First-principles data

formula & symmetry & case & theory & remark & result \\
\hline
Ni2In2Ga & P-3m1 & (11-20) surface, no spin & DFT (r2SCAN) & - & surface energy per unit area 1.19 J m-2 \\
cubic perovskite cesium strontium bromide & - & - & r²SCAN+rVV10 & - & formation enthalpy -2.26 eV/atom \\
Eu2MoO6 & C2/c & - & DFT (r2SCAN) & - & V/N 13.4 Å³ per atom \\
NiAuSn8 & C222 & (100) facet & RPBE & - & RPBE-calculated adsorption energy E_ads for CH3 1.00 eV \\
Ni3Ga4 & R-3m & (01-15) facet, no spin & DFT (r2SCAN) & - & electron work function 4.52 eV \\
Sc2Os & I4/mcm & (211) facet & DFT (r2SCAN) & - & surface energy per unit area 1.58 J m-2 \\
Na2TaNbO4 & Pmma & - & r²SCAN+rVV10 & - & shear modulus 119 GPa; E 290 GPa \\
BaPd2Zn9 & I4_1/amd & - & DFT (r2SCAN) & - & calculated band gap 0.00 eV \\
LaNiSb & P6_3/mmc & - & DFT (r2SCAN) & - & magnetic moment per atom 0.00 Bohr magnetons per atom \\
Mg4HfTi3N8 & C2/m & - & r²SCAN+rVV10 & - & shear modulus 165 GPa; E 394 GPa \\
CaPm31N31S & P1 & - & HSEsol & 4f moments left out & magnetic moment per atom 0.00 Bohr magnetons per atom \\
CaLa3N & Pm-3m & - & r²SCAN+rVV10 & - & compression modulus 49 GPa \\
Ni5InS2 & I4/mmm & - & DFT (r2SCAN) & - & calculated density 6.59 g cm⁻³; energy relative to the most stable decomposition products 53 meV per atom; cohesive energy per atom 4.24 eV/atom; Fermi-level density of states 0.51 per eV per atom \\
Ba7Ta6O21 & R-3m & - & DFT (r2SCAN) & - & calculated band gap 0.00 eV \\
VW12Pb & P4/nmm & - & DFT (r2SCAN) & - & V/N 16.8 Å³ per atom \\
La2Ir2O7 & Pnnm & neutral O vacancy (V(O)), O-rich & DFT (r2SCAN) & - & energy of formation 2.73 eV \\
K2HgSiTe4 & I-42m & - & hybrid DFT (HSE06) & - & calculated band gap 1.40 eV \\
Ge2Sb & Cmcm & - & DFT (r2SCAN) & - & formation enthalpy 0.14 eV/atom \\
LiZn3InS5 & C2 & (211) facet & r²SCAN+rVV10 & - & surface energy per unit area 0.69 J m-2 \\
ZrWCo4 & F-43m & - & DFT (r2SCAN) & - & site magnetic moment (max.) 1.62 μ_B; magnetisation μ0M 0.99 T; abs((N_↑ − N_↓)/(N_↑ + N_↓)) at EF 25 %; energy of the lowest non-ferromagnetic order relative to the ferromagnetic state 79 meV per magnetic atom \\
LiLa3MgO6 & R-3c & - & DFT (r2SCAN) & - & V/N 13.5 Å³ per atom \\
ScGaTe2Se & Pnma & - & DFT (r2SCAN) & - & energy relative to the most stable decomposition products 23 meV per atom \\
TiTaV2O9I & P4/n & - & r²SCAN+rVV10 & - & magnetic moment per atom 0.00 Bohr magnetons per atom \\
Sn2Nb2O7 & P-1 & (100) surface & r²SCAN+rVV10 & - & surface energy per unit area 0.38 J m-2 \\